formula, space group, case, theory, remark, result
TaWTi, "Amm2, no. 38", -, HSE, -, density of states within about 0.2 eV of the Fermi level 0.821 states/eV per atom
Mg3GaO, "Pm-3m, no. 221", -, WC, -, density of states within about 0.2 eV of the Fermi level 0.290 states/eV per atom
Y3Pt2Zn, "P4/mmm, no. 123", on the lattice of Y3Co2Zn, HISS, -, density of states within about 0.2 eV of the Fermi level 0.503 states/eV per atom
Mn3Al, "Fm-3m, no. 225", -, DFT-LDA, not the ground state, density of states within about 0.2 eV of the Fermi level 1.735 states/eV per atom; mean Fermi velocity 1.369 10⁵ m/s; spin polarisation near the Fermi level 21.41 %; largest spin moment on one atom 1.108 μB
InAu2Al, "P4/mmm, no. 123", -, SCAN+rVV10, -, density of states within about 0.2 eV of the Fermi level 0.343 states/eV per atom; mean Fermi velocity 11.41 10⁵ m/s
CuSnS3, "R-3, no. 148", -1.5% uniaxial strain along [0001], rVV10, -, "density of states within about 0.2 eV of the Fermi level 0.813 states/eV per atom; energy relative to the unstrained cell 0.452 meV/atom; uniaxial stress, positive in tension -0.448 GPa"
Ni2ZnSb, Fm-3m, -, DFT-LDA, -, density of states within about 0.2 eV of the Fermi level 0.333 states/eV per atom; mean Fermi velocity 7.336 10⁵ m/s
Pd2Au, "I4/mmm, no. 139", -, GGA-PBEsol, -, density of states within about 0.2 eV of the Fermi level 1.353 states/eV per atom; mean Fermi velocity 3.049 10⁵ m/s